Task: estimate the HSE06 result for monoclinic Th(TeO3)2 (P21/c) (temperature: 300).
Answer: phonon thermal conductivity in the direction of highest conductivity at 300 K from HSE06 Boltzmann transport calculations 1.83 W/m·K, orientation-averaged phonon thermal conductivity at 300 K excluding phonon-isotope scattering (BTE with the HSE06 hybrid functional) 1.58 W/m·K, four-phonon scattering fraction for heat-carrying phonons at 300 K (BTE, HSE06) 14.6 %, HSE06 BTE mean free path Λ50 at 50% thermal conductivity accumulation at 300 K 25.5 nm, aa component of the lattice thermal conductivity tensor at 300 K (phonon Boltzmann equation, DFT-HSE06) 1.82 W/m·K and HSE06-BTE κl ∥ b at 300 K 1.64 W/m·K

Task: estimate the r2SCAN result for tetragonal AgCdGaTe3(106) surface (I-42d).
Answer: surface formation energy 0.31 J/m2

Task: estimate the Boltzmann equation in the hybrid HSE06 result for monoclinic Ca2Mn3O8 (C2/m) (temperature: 300).
Answer: mean relative phonon linewidth at 300 K (HSE06) 0.9 % and ratio of coherences' conductivity κC to total lattice thermal conductivity at 300 K (Boltzmann equation, HSE06) 2.06 %

Task: estimate the r2SCAN result for tetragonal CaZnAl3 (I4mm).
Answer: magnetic moment per atom 0.00 Bohr magnetons per atom

Q: What does r2SCAN give for orthorhombic BaMg5Al2(010) surface (Immm)?
A: The surface formation energy is 0.73 J/m2.

Q: What does r2SCAN give for B33 ZrNi(010) surface (nonmagnetic calculation)?
A: The vacuum work function is 3.64 eV.

Task: estimate the r2SCAN result for rhombohedral CsPt2S3 (R-3m).
Answer: elastic shear modulus 16 GPa and modulus of elasticity in tension 43 GPa

In experiments on B (phase not stated), the shear modulus is 180 GPa (vapour-deposited filament with thin tungsten boride core, amorphous to extremely fine-grained) and the Young's modulus is 440 GPa (298 K).
Task: estimate the r2SCAN result for gamma-B.
Answer: elastic shear modulus 247 GPa and modulus of elasticity in tension 544 GPa

Measurements on CaTiO3 (orthorhombic perovskite, Pnma) find a band gap of 3.46 eV.
Task: estimate the HSE06 result for tetragonal CaTiO3 (I4/mcm).
Answer: calculated Eg 3.84 eV

Task: estimate the r2SCAN+U result for monoclinic NiAsO3 (P21/c).
Answer: average volume per atom 12.0 Å3/atom

Task: estimate the r2SCAN+U result for ZrTiO4 (P2/c).
Answer: magnetic moment per atom 0.00 Bohr magnetons per atom

Task: estimate the r2SCAN result for GdAlO3 perovskite (Pnma).
Answer: MFP below which phonons contribute 50% of κ_lat at 300 K (r²SCAN, BTE) 82.5 nm and four-phonon contribution to the total scattering rate of heat-carrying phonons at 300 K (BTE, r2SCAN) 4.0 %

Q: What does HSE06 give for tetragonal Ga2SnTe (P-4m2)?
A: The formation energy per atom is -0.18 eV/atom.

Q: What does r2SCAN give for Ca3Ge2O7 (Cmc21)?
A: The average volume per atom is 11.2 Å3/atom.

Q: What does r2SCAN, harmonic give for kesterite Cu2ZnSnSe4 (I-4)?
A: The r2SCAN rms vibrational amplitude of Sn per Cartesian direction at 298 K is 0.0983 Å.

Q: What does r2SCAN give for orthorhombic Sc2TiO5 (Amm2)?
A: The formation energy per atom is -3.66 eV/atom.

Q: What does r2SCAN give for the (11-20) surface of Re3Rh (P63/mmc)?
A: The surface formation energy is 3.26 J/m2.

Task: estimate the r2SCAN+rVV10 result for tetragonal Cu2AlBS4 (I-4).
Answer: bulk elastic modulus 107 GPa

Q: What does r2SCAN give for orthorhombic Y5Al2O2(010) surface (Imma)?
A: The surface formation energy is 0.89 J/m2.

Task: estimate the r2SCAN+rVV10 result for monoclinic Ta12WO33 (C2).
Answer: bulk elastic modulus 192 GPa

Task: estimate the r2SCAN result for wurtzite-derived Zn2PN3.
Answer: formation energy per atom -0.55 eV/atom

Q: What does r2SCAN+rVV10 give for tetragonal SrGdBi (P4/nmm)?
A: The average volume per atom is 34.4 Å3/atom.

Task: estimate the r2SCAN result for orthorhombic Er6Ni2Sn (Immm).
Answer: average volume per atom 24.4 Å3/atom

Q: What does r2SCAN give for orthorhombic Ag2S (Cmcm)?
A: The elastic shear modulus is 9 GPa and the modulus of elasticity in tension is 26 GPa.